Simulation summary

Crystal	Symmetry	Case	Functional	Remark	Result
PtNi5	Pmmm	-	DFT-PBE	-	net magnetic moment 0.60 μB per atom
MoSe2	-	sheet	SCAN	-	electron affinity 4.01 eV
Sr2TiSnO6	I4/m	-1.5% biaxial strain in the (100) plane	optB88-vdW	-	volume 12.7 Å³ per atom
Ta3Nb2C5	C2/m	-	DFT-PBEsol	-	formation energy -0.67 eV per atom
CoNi3	I4/mmm	+1% uniaxial strain along [001]	EAM (force field)	-	volume 11.0 Å³ per atom
CdGeSTe	R3m	-	PET-OMat-S (machine-learned potential)	without LO-TO splitting	highest zone-center phonon frequency 200 cm⁻¹
Ir3VO6	R3	-	DFT-PBE	doubtful: the gap is so narrow that the bands may be crossed or inverted	calculated band gap 0.07 eV
ordered GeTe0.5Se0.5	Pmc2_1	-1.2% uniaxial strain along [100]	B3PW91	-	calculated smallest direct gap 1.318 eV
Si5C3Ge2	Imm2	at 6 GPa	DFT-PBE	-	density of states within about 0.2 eV of the Fermi level 0.172 states/eV per atom
InAl2Bi3	P3m1	-	DFT-PBEsol	doubtful: the k-mesh, or the interpolation on it, may be too coarse	shear modulus (Hill average) 12.71 GPa; Young's modulus (Hill average) 34.51 GPa; elastic constant C11 55.90 GPa; elastic constant C12 40.29 GPa; Poisson's ratio (Hill average) 0.357; longitudinal speed of sound in a polycrystal 2.971 km/s
AgSbO2	P4mm	-	PBE+D3(BJ)	-	volume 14.7 Å³ per atom
ordered Sn0.125Ge0.875	P3m1	-	PET-OMAD-S (machine-learned potential)	-	formation energy 0.03 eV per atom